Calculated properties

At the RPBE//rev-vdW-DF2 level, the reaction Si2H6* + F* → SiH3SiH2* + HF* on Ru/Si-terminated CsCl-type RuSi(110) precovered with 12.3 F per nm² (in-plane cell area 0.97 nm²) (remark: the surface itself rearranges; the layer rearranges into a lower form than its reference; a pose with a barely broken bond is lower; an adsorbate has partly split; an adsorbed state may be short-lived; the layer has a lower arrangement that the search missed; may include a further rebuilding of the surface; only an estimate, as no saddle converged) shows an activation energy of the reverse reaction from the separately adsorbed products of 0.98 eV.